Q: What does PET-MAD-S 1.6 (machine-learned potential) give for Rb4SnS4 (P-43m)?
A: The bulk modulus B is 17 GPa.